Computed values

Formula  Space group  Case  measured  Functional  Remark  Result
GaAlNP  Pmm2, #25  +0.5% uniaxial strain along [100]  -  PBE  -  total density of states (TDOS) at E_F 0.022 states/eV per atom; total energy per atom referenced to zero strain 0.203 meV/atom; tension-positive uniaxial stress 0.927 GPa
Rb2TaCl6  Fm-3m, #225  -  -  PBE  -  total density of states (TDOS) at E_F 1.350 states/eV per atom; polycrystalline shear modulus in the Voigt-Reuss-Hill approximation 5.07 GPa; Hill-averaged Young's modulus 13.02 GPa; elastic tensor component C11 15.16 GPa; elastic tensor component C12 7.48 GPa; elastic tensor component C44 6.11 GPa
KLaRuO4  I4mm, #107  +3% biaxial strain in the (001) plane  -  PBE  -  total density of states (TDOS) at E_F 0.873 states/eV per atom; average in-plane stress (tensile positive) 6.587 GPa
W2NbC3  P-3m1  -  -  PBEsol  -  total density of states (TDOS) at E_F 0.418 states/eV per atom
Ti2CN  P4/mmm, #123  -  -  PBEsol  -  total density of states (TDOS) at E_F 0.312 states/eV per atom; average electron speed at the Fermi level 6.076 10⁵ m/s
NiZnPb2  P-3m1, #164  -  -  PBEsol  -  total density of states (TDOS) at E_F 0.392 states/eV per atom; polycrystalline shear modulus in the Voigt-Reuss-Hill approximation 28.02 GPa; Hill-averaged Young's modulus 74.04 GPa; elastic tensor component C11 98.76 GPa; elastic tensor component C12 50.77 GPa; elastic tensor component C13 50.77 GPa
TiC  P6_3/mmc, #194  at 10 GPa  -  optB86b-vdW  -  total density of states (TDOS) at E_F 0.142 states/eV per atom
GaS  Fm-3m, #225  -  -  PBEsol+D3(BJ)  -  total density of states (TDOS) at E_F 0.424 states/eV per atom; average electron speed at the Fermi level 8.963 10⁵ m/s
ZnGeN2  P-6m2, #187  on the lattice of ZnSiN2  -  optB86b-vdW  -  total density of states (TDOS) at E_F 0.305 states/eV per atom
SrCuNiAs2  I-4m2, #119  +1.5% uniaxial strain along [100]  -  LDA  -  total density of states (TDOS) at E_F 0.361 states/eV per atom
AuBiO2  P4mm, #99  on the lattice of AgBiO2  -  PBE+D3(BJ)  -  total density of states (TDOS) at E_F 0.180 states/eV per atom; average electron speed at the Fermi level 1.992 10⁵ m/s
1T-RhTe2  P-3m1, #164  -  -  rVV10  -  total density of states (TDOS) at E_F 0.624 states/eV per atom; average electron speed at the Fermi level 5.611 10⁵ m/s
Pt  Fm-3m  -  shear modulus = 61 GPa (fcc, commercial purity), Young's modulus = 170 GPa (fcc), C11 = 346.7 GPa (fcc, 298 K), C12 = 251 GPa (cubic, single crystal, 298 K)  PBEsol  -  total density of states (TDOS) at E_F 1.943 states/eV per atom; average electron speed at the Fermi level 4.277 10⁵ m/s; polycrystalline shear modulus in the Voigt-Reuss-Hill approximation 66.20 GPa; Hill-averaged Young's modulus 184.6 GPa; elastic tensor component C11 360.2 GPa; elastic tensor component C12 256.2 GPa
WVS2Te2  P3m1, #156  +3% biaxial strain in the (0001) plane  -  PBE  -  total density of states (TDOS) at E_F 0.356 states/eV per atom; spin polarisation in the vicinity of the Fermi level -67.04 %; maximum local spin moment 0.926 μB
PtCo3GeSi3  Pm, #6  +2.4% biaxial strain in the (001) plane, other dimensions held  -  r2SCAN  -  total density of states (TDOS) at E_F 0.312 states/eV per atom; total energy per atom referenced to zero strain 19.37 meV/atom; average in-plane stress (tensile positive) 9.657 GPa
RhPb  P6_3/mmc, #194  on the lattice of RhSn  -  r2SCAN  -  total density of states (TDOS) at E_F 0.311 states/eV per atom; average electron speed at the Fermi level 8.835 10⁵ m/s
HfTiN2  P-3m1, #164  -  -  r2SCAN  -  total density of states (TDOS) at E_F 0.365 states/eV per atom; average electron speed at the Fermi level 4.362 10⁵ m/s
MnTe  Fm-3m  +1% biaxial strain in the (111) plane  unstrained MnTe (NiAs type, P63/mmc): ordered moment = 5 μB (for Mn)  PBEsol  not the ground state  total density of states (TDOS) at E_F 0.738 states/eV per atom; average electron speed at the Fermi level 5.237 10⁵ m/s; spin polarisation in the vicinity of the Fermi level -34.37 %; maximum local spin moment 3.913 μB; total energy per atom referenced to zero strain 1.205 meV/atom; average in-plane stress (tensile positive) 0.844 GPa
RuSi2  Fm-3m, #225  -  -  LDA+SOC  -  total density of states (TDOS) at E_F 0.840 states/eV per atom; average electron speed at the Fermi level 5.071 10⁵ m/s
CoNiSi4  R-3m  +1.5% uniaxial strain along [11-20], other dimensions held  -  PBE  -  total density of states (TDOS) at E_F 0.208 states/eV per atom; total energy per atom referenced to zero strain 2.567 meV/atom; tension-positive uniaxial stress 4.069 GPa
VRuO4  Cmmm, #65  +2.4% uniaxial strain along [001]  -  PBE  -  total density of states (TDOS) at E_F 0.735 states/eV per atom; total energy per atom referenced to zero strain 4.156 meV/atom; tension-positive uniaxial stress 4.913 GPa
VW  Cmmm, #65  -  -  revPBE  -  total density of states (TDOS) at E_F 0.991 states/eV per atom; average electron speed at the Fermi level 4.574 10⁵ m/s
1T-NbTe2  P-3m1, #164  -  -  LDA  -  total density of states (TDOS) at E_F 0.658 states/eV per atom; average electron speed at the Fermi level 4.698 10⁵ m/s
MnCo  P4/mmm, #123  -1% biaxial strain in the (110) plane  -  PBE  -  total density of states (TDOS) at E_F 1.011 states/eV per atom; average electron speed at the Fermi level 3.857 10⁵ m/s; spin polarisation in the vicinity of the Fermi level 40.93 %; maximum local spin moment 1.014 μB
Ni2GaAs  Pmn2_1, #31  -  -  PBEsol  doubtful  total density of states (TDOS) at E_F 0.411 states/eV per atom
GaAlNSb  Pmm2, #25  -  -  PBEsol  -  total density of states (TDOS) at E_F 0.312 states/eV per atom; average electron speed at the Fermi level 7.715 10⁵ m/s
TiSiS2  Pmm2, #25  -  -  LDA  -  total density of states (TDOS) at E_F 0.171 states/eV per atom; average electron speed at the Fermi level 4.064 10⁵ m/s
RuCoRh  P3m1, #156  -  -  SCAN  -  total density of states (TDOS) at E_F 1.024 states/eV per atom; average electron speed at the Fermi level 4.295 10⁵ m/s; spin polarisation in the vicinity of the Fermi level -11.24 %; maximum local spin moment 1.918 μB
CaZrSi2  Amm2  on the lattice of SrZrSi2  -  r2SCAN  -  total density of states (TDOS) at E_F 0.419 states/eV per atom; average electron speed at the Fermi level 4.765 10⁵ m/s
In4Sb3I3  P2/m  -2.25% biaxial strain in the (001) plane  -  r2SCAN  -  total density of states (TDOS) at E_F 0.278 states/eV per atom
CoAs6Te2  P-62m, #189  -  -  PBE  doubtful  total density of states (TDOS) at E_F 0.550 states/eV per atom
CoPdAuIn  F-43m, #216  at 4 GPa  -  PBEsol  -  total density of states (TDOS) at E_F 1.433 states/eV per atom; average electron speed at the Fermi level 2.036 10⁵ m/s; spin polarisation in the vicinity of the Fermi level -75.34 %; maximum local spin moment 1.578 μB